1. ordered Hg0.75Zn0.25Te (Amm2, No. 38), under 2 GPa pressure: GGA-PBEsol calculated energy gap 0.0 eV
2. Li2Ni3Si (R-3m): LDA (VWN)+SOC calculated energy gap 0.0 eV
3. ordered InP0.4As0.4Sb0.2 (Imm2, No. 44): HSE06 hybrid DFT calculated energy gap 0.3 eV
4. Sc3GaC (P63/mmc, No. 194): GGA-PBEsol calculated energy gap 0.0 eV